## low-density amorphous structure of InGaZnO4 at 5.53 grams per cubic centimetre, O atom (bonded to 2 In and 1 Ga; 3.83 Å from the defect) at an O vacancy (charge 0; the missing O was bonded to 4 In; nearest metals In at 2.0 Å, In at 2.1 Å, In at 2.5 Å, In at 2.5 Å and Ga at 3.5 Å)
HSE06 on r2SCAN geometries results
remark: such values missed their lab check; a learned potential made the glass
oxygen-17 quadrupolar coupling C_Q: 7.17 MHz